Computed values

Calculations on a short-circuited Mo(110)/ZrO2(001)/Mo(110) capacitor with a polar Pca2_1 film (8 cation planes thick, bcc Mo strained to fit the film, abrupt single-domain model, polarization counted from cubic fluorite, with 1/2 O removed and 1/2 N added for each outermost cation at its top interface, polarized toward the top interface, at the interface that the polarization points toward) with r²SCAN+rVV10 (remark: not checked against measurements; the film reconstructed here) yield an area-normalised count of contacts from film zirconium to electrode molybdenum of 27.5 per nm², a shortest Zr(film)–Mo(electrode) distance of 2.77 Å and an average contact length d_avg from zirconium in the film to molybdenum in the electrode of 3.22 Å.